DFT results

CdZnSeTe (Cm) by PBEsol → cell length a 7.395 Å, b-axis lattice constant 4.275 Å, cell parameter along the c axis 14.41 Å, calculated density 5.688 g/cm³, mean nearest-neighbor separation 2.590 Å, average distance from Zn to its 4 nearest neighbors 2.550 Å